Formula; Space group; Theory; Remark; Result
RaSr2Hg6As6; P-31m; MS0; doubtful; average DOS within approximately ±0.4 eV of the Fermi level 0.093 states/eV per atom
RhCu7; P-6m2; PET-OMat-S (machine-learned potential); -; volume per atom 13.4 Å3/atom